Calculated properties

compound; system; functional; remark; lg(kf/s⁻¹) at 200 °C, site-normalised, unit coverages; lg(kf/s⁻¹) at 300 °C, site-normalised, unit coverages; lg(kf/s⁻¹) at 400 °C, site-normalised, unit coverages; log10 kb (s⁻¹ per site, unit coverages) at 300 °C
step HI* + Cl* → HCl* + I* on Rh(111) with a preadsorbed Cl coverage of 6.0 nm⁻²; 1.01 nm² cell; harmonic transition-state theory on r2SCAN+rVV10//rev-vdW-DF2; "the same calculation in rev-vdW-DF2 missed its lab check on clean surfaces' barriers; the barrier may be too low, as DFT didn't follow the whole path; DFT didn't follow the whole path; the slab's lower magnetic state isn't used"; 5.2; 6.4; 7.3; 1.2